Computed values

Compound	Space group	Theory	Result
rhombohedral InAuBa6	R-3	r²SCAN	states at Fermi level with spin-orbit coupling 0.92 per eV per atom
tetragonal La4CSb2	I4/mmm	r2SCAN+rVV10	states at Fermi level with spin-orbit coupling 0.81 per eV per atom
WC-type TaAs	-	r²SCAN	states at Fermi level with spin-orbit coupling 0.12 per eV per atom
monoclinic W4Nb	C2/m	r²SCAN	states at Fermi level with spin-orbit coupling 0.35 per eV per atom; cohesive energy with spin-orbit coupling 7.39 eV/atom